Computed values

tetragonal Ti2NbZn3 (space group P4/mmm) / PET-MAD-S 1.6 (machine-learned potential) / mean atomic volume 15.4 Å³/atom
Tl2HSBr, (100) thin film, thickness t ≈ 12 Å (ordered-cell indices) / GGA-PBEsol / valence band maximum below the vacuum level 4.88 eV
tetragonal Sr2Sc2Bi2S (space group I4/mmm) / r²SCAN / electronic DOS in a window of about ±0.4 eV centered on the Fermi energy 0.937 states/eV per atom
monoclinic SrAsH (space group P21/m), (110) surface plane, 6.3 Å thick film / GGA-PBEsol / surface energy γ 0.37 J/m²
monoclinic La3NPBi (space group P21/m), (010) surface plane, 8.6 Å thick film / r²SCAN / valence band maximum below the vacuum level 3.04 eV
cubic Ba3Ru4Ga4 (space group I-43m), Sr_Ba defect, 8.33% Sr-doped / r²SCAN / a-axis lattice constant 7.906 angstrom / mean dopant-site bond length (CN = 8) 3.220 angstrom / ΔV_atom/V_atom -0.388 %
CsInVCl6 (space group P312), (11-20) surface, 9.8 Å film / HISS (remark: not the ground state; doubtful: the result may owe much to the strain of another method's geometry) / valence band maximum below the vacuum level 6.54 eV
tetragonal Sr2SnSb2 (space group P4/mbm), (100) surface plane, 12.3 Å thick film / r²SCAN (remark: doubtful) / electronic DOS in a window of about ±0.2 eV centered on the Fermi energy 0.216 states/eV per atom
CaIrGaSn (space group Cmc21) / SCAN+rVV10 (remark: doubtful: it includes the strain energy of another functional's geometry) / formation enthalpy -0.70 eV per atom
WO3 (space group Pm-3m), Re substituting for W, 11.1% Re / LAK (remark: doubtful) / net spin magnetisation per cell 0.332 Bohr magnetons / highest spin moment of any atom 0.102 Bohr magnetons
IrIn3 (space group Pnma), (010) surface, 12.5 Å film / GGA-PBEsol / mean nearest-neighbour distance 2.720 angstrom / extent of the slab's atomic coordinates along the surface normal 11.32 angstrom / minimum interatomic distance 2.677 angstrom
Pt5GaAs (space group P4/mmm), neutral Ga-on-As antisite, 28-atom cell / r²SCAN / average outward breathing displacement of the defect's nearest neighbours 0.000 angstrom / maximum host-atom displacement 0.016 angstrom
orthorhombic ordered In0.5Ga0.5Sb (space group C222), V_Ga^× defect (site 2 of 2), 36-atom host supercell / GGA-PBEsol / electronic DOS in a window of about ±0.4 eV centered on the Fermi energy 0.428 states/eV per atom
monoclinic In2S5 (space group C2/m) / HSE06+D3 / mean S–neighbor distance (3 nearest neighbors) 2.468 angstrom
tetragonal LaInOSe2 (space group P4/nmm), (100) surface plane, 8.2 Å thick film / MACE-MPA-0 (machine-learned potential) / surface energy γ 0.41 J/m²
ZrS2 (space group R-3m), sheet, 1 layer / MS2 / calculated direct gap E_g,dir 2.022 eV
monoclinic Fe2CrO5 (space group C2/c), V_O^× defect (next to 1 Cr and 3 Fe), 48-atom host supercell / GGA-PBEsol / average outward breathing displacement of the defect's nearest neighbours -0.024 angstrom / maximum host-atom displacement 0.104 angstrom
tetragonal La8SiBi5 (space group I-4), Si_Bi^× defect (site 2 of 2), 28-atom host supercell / r²SCAN / electronic DOS in a window of about ±0.4 eV centered on the Fermi energy 0.869 states/eV per atom
monoclinic In3Ga3AlAs7 (space group Cm), Zn_Ga defect (site 2 of 3), substitution level 1/9 / LDA (remark: doubtful: it includes the strain energy of another functional's geometry) / substitutional energy 0.60 eV
rhombohedral Hf2WAl3 (space group R-3m) / HISS / bulk elastic modulus 161 GPa
Pt2SnBi (space group P-6m2) / r²SCAN-L / electronic DOS in a window of about ±0.4 eV centered on the Fermi energy 0.439 states/eV per atom
monoclinic Hf3ZnGa3 (space group C2/m), Cd_Ga defect (next to 1 Ga, 5 Hf and 3 Zn), substitution level 1/18 / MS1 (remark: doubtful: it includes the strain energy of another functional's geometry) / substitutional energy 1.33 eV
β-ZrSi (space group Cmcm), Au_Si defect, substitution level 1/12 / r²SCAN / substitutional energy 0.84 eV
orthorhombic ScIrGa (space group Pnma), (001) surface plane, 3.7 Å thick film / HSE (remark: doubtful: it includes the strain energy of another functional's geometry) / surface energy γ 1.59 J/m²